Computed values

## tetragonal SnZnNa2Te4 (I-4)
r2SCAN+rVV10 results
hole effective mass (harmonic mean over directions): 0.441 m0

## rhombohedral AlGa4BN6 (R3), at 8 GPa
mBEEF results
remark: doubtful: the pseudopotential, basis or grid may have caused an error
calculated electronic band gap: 3.38 eV

## monoclinic AlLuLa2O6 (P21/c), on the lattice of La2LuScO6
r2SCAN results
remark: without LO-TO splitting
highest phonon wavenumber at q = 0 (without LO–TO splitting): 597 cm-1

## tetragonal ordered ZnSn0.5Ge0.5N2 (I-4)
r2SCAN results
formation energy from the elements: -0.20 eV/atom